Simulation summary

When a surface Cu atom (bonded to 9 Cu, and to C of the adsorbate; level with the adsorbate-free surface's top heavy atom; one of 3 alike) beside reacted W(CO)6 (split into C5O5W (on Cu) and CO (on Cu)) on bare Cu(111) surface (surface coverage 1.14 nm⁻²) is calculated with PBEsol ΔSCF on r2SCAN+rVV10 geometries (remark: its lab check passed, but had no case like this; other products may be lower), the Cu 2p3/2 XPS peak position on a Fermi-referenced binding-energy scale calibrated with one measured line is 933.01 eV and the Cu 2p3/2 chemical shift referenced to the substrate's own Cu 2p3/2 line is 0.20 eV. We ran r2SCAN+rVV10 on the band of the antisymmetric N-H stretch of weakly hydrogen-bonded NH2 bonded to Si (8 modes per cell) on α-cristobalite SiO2(101) at a coverage of 4.9 NH2 nm⁻² (cell covering 1.6 square nanometres) (remark: such values missed their lab check in r2SCAN+rVV10; one of several forms of this termination) and found that its harmonic band position averaged over modes with intensities as weights is 3597 cm-1 and its harmonic wavenumber ν̃ of the deuterated analogue (D instead of H) is 2645 cm-1. When a W atom occupying a Cd lattice site in cubic CdS (space group F-43m) is calculated with HSE06 hybrid DFT (remark: spin-orbit coupling matters here, and is left out; less sure for a partly filled d or f shell; a charge may not be stable), the ε(4+/3+) − Ev is 0.09 eV, the Ec − ε(4+/3+) is 2.02 eV, the ε(3+/2+) − Ev is 0.31 eV and the Ec − ε(3+/2+) is 1.79 eV. We ran harmonic transition-state theory on rev-vdW-DF2 on the reaction Al(CH3)BrCl* → Al(CH3)Br* + Cl* on Al-terminated Al3Ti(110) (remark: this method missed its lab check on barriers) and found that its log10(k1/s⁻¹), forward step, T = 200 °C is 10.5, its log10(k1/s⁻¹), forward step, T = 300 °C is 10.9, its log10(k1/s⁻¹), forward step, T = 400 °C is 11.2, its log10 of the reverse rate coefficient in s⁻¹ per surface site at 300 °C, for unit coverages of the reacting species is 12.3 and its log10 of the reactive sticking coefficient at 300 °C is 0.0. When acac* → CH3C(O)CC(CH3)O* + H* on the Ir(111) surface (acac: acetylacetonate) is calculated with rev-vdW-DF2, the length of the breaking C-H bond in the transition state is 1.48 angstrom, the absolute value of the transition-state imaginary frequency, frozen slab is 728 cm-1, the net QTAIM charge on the adsorbate in the transition state is -0.42 e and the zero-point vibrational energy correction to the forward reaction barrier is -0.13 eV. When an isolated pair of neutral Mg and Mo atoms (lowest electronic state found, head-on collision, by centre-of-mass energy) is calculated with scalar-relativistic ωB97M-V (remark: not checked against measurements), the distance of closest approach at 1000 eV is 0.501 angstrom and the distance of closest approach at 3000 eV is 0.3298 angstrom. We ran PBEsol + Boltzmann transport with a constant relaxation time on Y3Ni6Al2 (space group Im-3m) (geometry optimized at the r²SCAN level) (remark: the same calculation in r2SCAN missed its lab check on Hall coefficients for a constant mean free path; the mean Hall coefficient's sign depends on the scattering that is assumed) and found that its weak-field ordinary Hall coefficient at 295 K is -0.726 ×10⁻¹⁰ m³/C. When one added water molecule (whole or as two hydroxyls) in amorphous Ga-Zn oxide (Ga:Zn = 5:1) (at a site beside a void where it rests at charge 0 as two hydroxyls, with O bonded to Ga at 1.97 Å, Ga at 2.08 Å, Ga at 2.11 Å, and O bonded to Ga at 1.86 Å, Ga at 2.15 Å) is calculated with HISS (remark: a learned potential made the glass; not checked against measurements, and a related check on crystals missed; one site in one model), the energy of the hydroxyl pair with respect to the undissociated molecule is -0.18 eV. When gaseous Ga(OEt) (name: ethoxogallium) is calculated with binary-encounter-Bethe (BEB) theory on Hartree-Fock orbitals with an ωB97M-V threshold (remark: not checked against measurements), the maximum total electron-impact ionization cross section is 9.95 Å² and the position of the maximum in the electron ionisation cross-section is 78 eV. When Al on Hf's site next to interstitial H in HfO2 (space group Pca21) (in its lowest form at each charge) is calculated with r2SCAN meta-GGA (remark: not checked against measurements), the lowest eigenvalue of the elastic dipole tensor in charge state 0 (positive for lattice expansion) is -8.9 eV, the intermediate principal elastic dipole component, charge 0 (sign convention: positive = expansive) is -3.3 eV and the maximum eigenvalue of the elastic dipole tensor Pij for q = 0 (positive = expansive) is 7.6 eV. We ran r2SCAN meta-GGA on the complex formed by a Si atom occupying a Hf lattice site and the O self-interstitial in ordered Hf0.5Zr0.5O2 (space group Pc) (polar orthorhombic phase, Hf and Zr in alternate (001) planes, charge 0, atom: O with 1 O at 1.44 Å, 1 Hf at 2.15 Å and 1 Zr at 2.17 Å, bonded to the defect's own O) and found that its ground-state partial charge on oxygen from Bader analysis is -0.72 e and its shift in the QTAIM atomic charge of O from its value in the defect-free crystal is 0.60 e. When a Zn atom (bonded to 5 O; 2.59 Å from the defect) at an O vacancy (charge +2; the missing O was bonded to 4 Zn; nearest metals Zn at 2.2 Å, Zn at 2.6 Å, Zn at 3.0 Å, Ga at 3.1 Å and Zn at 3.2 Å) in non-crystalline Ga-Zn oxide of metal composition Ga:Zn = 1:2 is calculated with r2SCAN meta-GGA (remark: such values missed their lab check; a learned potential made the glass), the ⁶⁷Zn C_Q is 23.2 MHz and the asymmetry ηQ of the quadrupole coupling tensor is 0.39. We ran r2SCAN meta-GGA on Cd-doped InP (F-43m, 7.3×10²⁰ cm⁻³, 3.7% of In sites substituted) (regular array of uncharged dopant atoms, r2SCAN+rVV10-optimized cell of the undoped host, spin-orbit effects omitted) (remark: not checked against measurements) and found that its calculated undoped band-gap energy Eg0 is 1.076 eV. When a superlattice of alternating (001) layers of rock-salt MgO and CaO (1 and 1 cation planes in turn, stress-free, space group P4/mmm, pseudocubic axes a ≤ b, single domain at 0 K and fixed strain) is calculated with r2SCAN+rVV10 with PBEsol's Born charges and ε∞ (remark: not checked against measurements; r2SCAN+rVV10 misses the rise in permittivity seen in real (Be,Mg)O films), the relative permittivity perpendicular to the layers, evaluated between ±1 MV/cm is 46.6, the field-induced out-of-plane polarization at 1 MV/cm is 4.03 μC/cm2 and the Wst (1 MV/cm, E ⊥ layers) is 1.90 J/cm³. We ran PBE0-D3(BJ)//ωB97X-D3(BJ) on the gas-phase dissociative electron attachment e⁻ + Y(MeCp)3 → Y(MeCp)2 + MeCp⁻ (remark: not checked against measurements) and found that its 0 K thermochemical threshold energy is 2.33 eV. We ran optB88-vdW on rev-vdW-DF2 geometries on an ordered monolayer of the phosphonic acid C8H19O3P (R-PO(OH)2 → RPO3H* + ½ H2, R = octyl) on clean tungsten (110) surface (grafting density 4.04 molecules/nm², 2 per simulation cell) (remark: not checked against measurements) and found that its energy change per molecule on reaction of the gas with the uncoated surface (negative if energy is released) is -3.63 eV. When the band of the rock of CH3 bonded to C (mixed with the skeletal bend at N bonded to two C and Hf; skeletal bend at Hf bonded to Ge and three N; the 4th highest in wavenumber of 4 such; 2 modes per cell) at the reacting site after the step Ge-H* + Hf(NEtMe)4 → Ge-Hf(NEtMe)3* + HNEtMe on Ge(100)-(2×1):H with one H bonded to each Ge of every dimer (cell covering 1.3 square nanometres) is calculated with GGA-PBEsol (remark: not checked against measurements; the product may have lower forms; rough, from few k-points), the integrated IR absorption intensity per cell, summed over both in-plane polarisations is 41 km/mol. When O_S defect in a free-standing 1T-PtS2 monolayer is calculated with r2SCAN+rVV10 (remark: such values missed their lab check), the ε(0/−) − Ev is 2.34 eV, the Ec − ε(0/−) is -0.27 eV and the (0/-1) charge transition level relative to the vacuum level is -4.34 eV. We ran r2SCAN+rVV10 on the reaction Mo(NtBu)2(NMe2)2 → Mo(NtBu)2(NMe2)* + NMe2* (Mo(NtBu)2(NMe2)2 = bis(tert-butylimido)bis(dimethylamido)molybdenum) at a full inhibitor layer of acetic acid (bound by AcOH → C2H3O2* + ½ H2; 5.6 per nm²) on clean TiN(100) (cell footprint 1.78 nm²) (remark: not checked against measurements; a higher saddle may lie on the way; a surface atom is drawn up, over an unknown barrier; from a constrained structure, not a true saddle; its electronic state is in doubt; the inhibitors move aside, over an unknown barrier) and found that its barrier height measured from the adsorbed state is 3.55 eV. We ran HSE06 on r2SCAN geometries on an O atom (bonded to 3 Ga; 3.37 Å from the defect) at an O vacancy holding one H (charge +1; as H on metal; the missing O was bonded to 3 Ga; nearest metals Ga at 1.8 Å, Ga at 2.0 Å, Ga at 2.3 Å, Ga at 3.1 Å and Ga at 3.2 Å) in amorphous Ga2O3 (a-Ga2O3) (remark: such values missed their lab check; a learned potential made the glass) and found that its oxygen-17 quadrupolar coupling C_Q is 6.60 MHz. We ran r2SCAN meta-GGA on an O atom (bonded to 1 In and 2 Zn; 3.02 Å from the defect) at an O vacancy (charge 0; the missing O was bonded to 1 In, 1 Ga and 1 Zn; nearest metals Ga at 1.5 Å, Zn at 1.7 Å, In at 2.4 Å, Zn at 3.2 Å and In at 3.7 Å) in amorphous phase of In-Ga-Zn-O with 5:1:6 cation stoichiometry (remark: such values missed their lab check; a learned potential made the glass; the sign means little, as η is near 1) and found that its oxygen-17 quadrupolar coupling C_Q is 2.43 MHz and its asymmetry ηQ of the quadrupole coupling tensor is 0.99. We ran LAK + Boltzmann transport with a constant mean free path on rocksalt YSe (geometry optimized at the r²SCAN level) (remark: not checked against measurements; the lattice has imaginary phonons at 295 K in one or more functionals) and found that its transverse orbital magnetoresistance Δρ/ρ at Bλ = 100 T nm (averaged over three axes) is 0.69 %, its transverse orbital magnetoresistance Δρ/ρ at Bλ = 1000 T nm (averaged over three axes) is 12 %, its three-axis-averaged longitudinal orbital magnetoresistance at Bλ = 100 T·nm is 0.35 % and its three-axis-averaged longitudinal orbital magnetoresistance at Bλ = 1000 T·nm is 3.0 %. When gas-phase silyl group transfer between SiH2I2 and Si2H6 producing SiH3SiHI2 and SiH4 is calculated with transition-state theory with Eckart tunneling on ωB97M-V//ωB97X-D3(BJ) (remark: not checked against measurements), the log₁₀ of the rate coefficient in cm³ molecule⁻¹ s⁻¹ at 100 °C in the high-pressure limit is -49.4, the log₁₀ of the rate coefficient in cm³ molecule⁻¹ s⁻¹ at 200 °C in the high-pressure limit is -42.1, the log₁₀ of the rate coefficient in cm³ molecule⁻¹ s⁻¹ at 300 °C in the high-pressure limit is -37.3 and the log₁₀ of the rate coefficient in cm³ molecule⁻¹ s⁻¹ at 400 °C in the high-pressure limit is -33.9. We ran RPBE on substitutional Pd in Ag (remark: the same calculation in PBEsol missed its lab check) and found that its relaxation volume ΔV_rel is -3.9 Å3, its biaxial strain coefficient of the formation energy, (111) plane, tensile strain positive is 21 meV/% and its strain derivative of the defect formation energy under uniaxial tension along [100] is 3 meV/%. We ran r2SCAN meta-GGA on Sn_Al at the Σ5 (310)[001] STGB of CsCl-type NiAl (replacing the most tightly squeezed aluminum atom, one solute atom for every 0.78 nm²) (remark: not checked against measurements) and found that its segregation energy E_seg (zero: solute substituting in bulk NiAl, negative: bound) is 0.00 eV. We ran r2SCAN-D4//ωB97X-D3(BJ) on the gas-phase dissociation NHF2 → NF2 + H (remark: not checked against measurements) and found that its BDE at 0 K is 2.85 eV. When MoSi2-type TaNi2 (geometry optimized at the r²SCAN level) is calculated with GGA-PBEsol (remark: the lattice has imaginary phonons at 295 K in one or more functionals), the ρ₀λ product along a (constant mean free path approximation) is 12.1 ×10⁻¹⁶ Ω m², the c-axis ρ₀λ figure of merit in the constant-mean-free-path approximation is 15.1 ×10⁻¹⁶ Ω m² and the resistivity-mean free path product ρλ in the constant-λ approximation (from the orientationally averaged conductivity) is 13.0 ×10⁻¹⁶ Ω m². We ran transition-state theory on optB88-vdW//r2SCAN+rVV10 on the reaction [C4H7O]* + Hf(OtBu)4 → OtBu* + [C4H7O]Hf(OtBu)3* (Hf(OtBu)4 = tetrakis(tert-butoxo)hafnium) at a full inhibitor layer of butanal (bound by butanal → C4H7O* + ½ H2; 3.8 per nm²), less one molecule per cell, on bare Ru(0001) (1.57 nm² cell, gas at 10 Pa) (remark: not checked against measurements; with estimated vibrations) and found that its log10 of the surface reaction rate constant relative to the adsorbed state, k in s⁻¹, T = 250 °C is -12.1. We ran harmonic transition-state theory on r2SCAN+rVV10//rev-vdW-DF2 on scission of C2H4* into CH2CH* and H* on Si-terminated MnP-type RhSi(011) (cell axes ordered b < a < c) (remark: the same calculation in rev-vdW-DF2 missed its lab check on barriers) and found that its log10(k1/s⁻¹), forward step, T = 200 °C is 4.8, its log10(k1/s⁻¹), forward step, T = 300 °C is 6.2, its log10(k1/s⁻¹), forward step, T = 400 °C is 7.2, its log10 of the reverse rate coefficient in s⁻¹ per surface site at 300 °C, for unit coverages of the reacting species is 7.2 and its log10 of the reactive sticking coefficient at 300 °C is -1.0. When Ti3Rh2In3 (space group P-62m) (r2SCAN structure) is calculated with HSE06 + Boltzmann transport with a constant mean free path (remark: the same calculation in r2SCAN missed its lab check; a component's sign depends on the scattering that is assumed; so anisotropic that a polycrystal's value can lie far from the mean), the low-field Hall coefficient R0 for H ∥ a at T = 295 K is -2.67 ×10⁻¹⁰ m³/C, the ordinary part of the weak-field Hall coefficient at 295 K for H//c (RH < 0 if electron-like) is -19.7 ×10⁻¹⁰ m³/C and the direction-averaged ordinary low-field Hall coefficient RH at 295 K (negative for electrons) is -8.36 ×10⁻¹⁰ m³/C. We ran ωB97M-V//ωB97X-D3(BJ) on the gas-phase dissociative electron attachment e⁻ + GaCl(OEt) → GaCl + OEt⁻ (remark: not checked against measurements) and found that its 0 K thermochemical threshold energy is -0.21 eV. We ran HSE06 hybrid DFT on the complex formed by a Hf atom occupying an Al lattice site and an O atom occupying a N lattice site in AlN (energetically preferred configuration in each charge state) (remark: not checked against measurements) and found that its trace of the relaxation volume tensor for q = +1, EF at the VBM is 8.5 Å3, its relaxation volume of the defect with charge +1, electron chemical potential at the CBM is 15.5 Å3, its linear strain dependence of the formation energy under in-plane biaxial tension on (001), defect charge +1, Fermi level pinned at the valence band edge is -101 meV/%, its lowest slope of formation energy vs. tensile strain among defect orientations, uniaxial stress along [100], charge +1, Fermi level at the valence band maximum is -49 meV/% and its formation energy change per unit tensile strain under [100] uniaxial stress, highest value over orientations, q = +1, EF at the valence band maximum is -20 meV/%.